Calculated properties

DFT (r2SCAN) gives a dilute Nb substitutional on Zr in Zr4BN3 (Pm-3m) a dissolution enthalpy under solute-saturated conditions of 0.99 eV and a volume difference relative to the pure host of -3.4 Å³ per solute atom.

DFT (r2SCAN) predicts that Ni as a dilute alloying solute in antiperovskite manganese copper nitride (Pm-3m) (remark: it replaces Cu) has a dissolution enthalpy under solute-saturated conditions of 0.21 eV, a volume difference relative to the pure host of -2.2 Å³ per solute atom and a magnetic moment of the solute atom of 0.8 Bohr magnetons.